Computed values

We ran HSE on monoclinic CuAg3Cd2I8 [C2, No. 5] and found that its mixing enthalpy with respect to I-42m Ag2CdI4 and I-42m Cu2CdI4 is 1.688 meV per atom.